Simulation summary

Formula  Space group  System  Method  Result
orthorhombic ordered PbS0.8Se0.2  Immm, no. 71  -  GGA-PBE  elastic Debye temperature 216.5 K
tetragonal HfSiTe(1 0 0) surface  P4/nmm, no. 129  7.3-Å-thick slab  WC  calculated band gap 0.00 eV
tetragonal KCoMnAs2(1 0 0) surface  I-4m2, no. 119  3.8-Å-thick slab  PW91  net moment 0.93 μB per atom
LiFeAs  P4/nmm  (100) surface, 3.8 Å film  r²SCAN  net moment 0.85 μB per atom